{"compound": "gas-phase reaction SeH(nPr) → SeH2 + propene", "method": "r2SCAN-D4//PBE0-D3(BJ)", "remark": "not checked against measurements", "reaction enthalpy at 298 K [kJ mol⁻¹]": 77.8}
{"compound": "the gas-phase reaction Al(MeCp)I2 → Al(MeCp)I + I", "method": "rev-vdW-DF2//PBE0-D3(BJ)", "remark": "not checked against measurements", "reaction enthalpy at 298 K [kJ mol⁻¹]": 289.8}
{"compound": "the gas-phase reaction SiH3(NSi2H6) + NH3 → SiH3(NH2) + disilazane", "system": "NSi2H6: disilylamido", "method": "ωB97M(2)//PBE0-D3(BJ)", "remark": "not checked against measurements", "reaction enthalpy at 298 K [kJ mol⁻¹]": 15.4}
{"compound": "vapor-phase ligand metathesis of MoI4 with Al(CH3)2Cl giving MoClI3 and Al(CH3)2I", "method": "PBE0-D3(BJ)//ωB97X-D3(BJ)", "remark": "not checked against measurements", "enthalpy of reaction at 298 K [kJ mol⁻¹]": 20.4}
{"compound": "the gas-phase reaction Al(NEt2)3 + H2S → Al(NEt2)2(SH) + HNEt2", "method": "ωB97M(2)//PBE0-D3(BJ)", "remark": "not checked against measurements", "reaction enthalpy at 298 K [kJ mol⁻¹]": -32.3}
{"compound": "gas-phase oxidative addition of NH3 to Rh(Me-amd)(CO) to give RhH(Me-amd)(NH2)(CO)", "system": "Me-amd: N,N'-dimethylacetamidinate", "method": "PW6B95-D3(BJ)//ωB97X-D3(BJ)", "remark": "the same calculation in ωB97M-V missed its lab check on transition metals' reaction enthalpies; a species has a lower, rearranged form", "enthalpy of reaction at 298 K [kJ mol⁻¹]": -20.6}
{"compound": "gas-phase reaction Rh(MeCp)(chd) → Rh(MeCp) + chd", "system": "chd: 1,3-cyclohexadiene", "method": "PBE0-D3(BJ)", "remark": "not checked against measurements", "reaction enthalpy at 298 K [kJ mol⁻¹]": 332.0, "ΔS_rxn (298 K, 1 bar) [J/(mol K)]": 212}
{"compound": "the gas-phase reaction SbH2(NHtBu) → SbH + tBuNH2", "method": "ωB97M-V//PBE0-D3(BJ)", "remark": "not checked against measurements", "reaction enthalpy at 298 K [kJ mol⁻¹]": 69.4, "reaction Gibbs energy, Δ_rG, at T = 298 K and p = 1 bar [kJ mol⁻¹]": 26, "reaction Gibbs energy, Δ_rG, at T = 500 K and p = 1 bar [kJ mol⁻¹]": -3, "reaction Gibbs energy, Δ_rG, at T = 700 K and p = 1 bar [kJ mol⁻¹]": -33}
{"compound": "gas-phase proton-transfer reaction SiBr4 + HCl → SiBr3Cl + HBr", "method": "CCSD(T)//ωB97X-D3(BJ)", "enthalpy of reaction at 298 K [kJ mol⁻¹]": -4.7}
{"compound": "vapor-phase ligand metathesis of RuF5 with Zn(C2H5)2 giving Ru(C2H5)F4 and Zn(C2H5)F", "method": "CCSD(T)//ωB97X-D3(BJ)", "remark": "not checked against measurements", "enthalpy of reaction at 298 K [kJ mol⁻¹]": -256.9}
{"compound": "gas-phase reaction SiH3(nPr) → SiH4 + propene", "method": "ωB97M-V//PBE0-D3(BJ)", "remark": "not checked against measurements", "reaction enthalpy at 298 K [kJ mol⁻¹]": 112.4, "reaction Gibbs energy, Δ_rG, at T = 298 K and p = 1 bar [kJ mol⁻¹]": 70, "reaction Gibbs energy, Δ_rG, at T = 500 K and p = 1 bar [kJ mol⁻¹]": 41, "reaction Gibbs energy, Δ_rG, at T = 700 K and p = 1 bar [kJ mol⁻¹]": 12}
{"compound": "gas-phase reaction Cu(dmap)2 → Cu(CH3N(CH2)CH2CH(CH3)O) + Hdmap", "system": "Hdmap: 1-dimethylamino-2-propanol, dmap: 1-dimethylamino-2-propoxide", "method": "ωB97M(2)//PBE0-D3(BJ)", "remark": "not checked against measurements", "reaction enthalpy at 298 K [kJ mol⁻¹]": 225.8}